Computed values

Y2Cr2CSi2 (C2/m) / HSEsol / density of states within about 0.4 eV of the Fermi energy 0.267 states/eV per atom
Pt5Ni, (010) film, about 12 Å thick, with Ir for the outermost Pt / GGA-PBEsol / calculated bandgap 0.0 eV